DFT results

compound, case, method, remark, portion of the band attributable to the stated motion [%]
α-cristobalite SiO2(101) slab bearing 4.9 single silanols (≡Si-OH) per square nanometer of surface, "band of the bend of OH bonded to Si (mixed with the Si-O stretch of OH bonded to Si; motion of the slab's own bonds; 2 modes per cell) at the reacting site before the step O-H* + SiMe3(NC4H8) → O-SiMe2(NC4H8)* + CH4, 1.6 nm² cell", r²SCAN+rVV10, -, 62
bare (111)-oriented Ir, "band of the rock of CH3 bonded to N (mixed with the antisymmetric N-C stretch of CH3 bonded to N; the 2nd highest in wavenumber of 3 such; 6 modes per cell) at the reacting site after the step Ti(NMe2)4 → Ti(NMe2)3* + NMe2*, 1.0 nm² cell", r²SCAN+rVV10, the product may have lower forms, 71